hybrid DFT (HSE06) predicts that L12 FePd3 has a net magnetization of 1.2 μB per atom. As measured, it has a saturation moment per atom of 1 μB (Cu3Au type, approximate value).
DFT-PBEsol predicts that tetragonal TiTaNiAl5 [P4/mmm, #123] has a net magnetization of 0.1 μB per atom.
rigid-ion Morse (force field) predicts that ZnSc2SnO6 [R3] has a lowest optical phonon frequency at Γ (imaginary shown as negative) of 134.4 cm⁻¹.
DFT (LDA) predicts that rhombohedral Fe2Co2Al [R-3m, #166] has a formation energy per atom of -0.2 eV atom⁻¹.
DFT-PBEsol predicts that rhombohedral MgVBr6 [R-3, #148] ((0001)-plane biaxial strain: +3%, cell clamped out of plane) has a density of states within about 0.2 eV of the Fermi energy of 0.643 states/eV per atom, a spin polarization ratio near the Fermi energy of 99.99 %, a largest atomic spin magnetic moment of 1.203 Bohr magnetons, an energy difference ΔE with respect to the unstrained lattice of 7.332 meV atom⁻¹ and a mean biaxial stress (tension positive) of 1.400 GPa.
SevenNet-0 (machine-learned potential) predicts that Lu2YAlO6 [R-3] (remark: without LO-TO splitting) has a highest-frequency Γ mode without LO–TO splitting of 629 cm⁻¹.
hybrid DFT (HSE06) gives hexagonal CsKPdSi2 [P-6m2, #187] a calculated direct gap Eg,dir of 1.009 eV.
WC gives monoclinic CdAlGaS2Te2 [C2, #5] a calculated direct gap Eg,dir of 1.162 eV.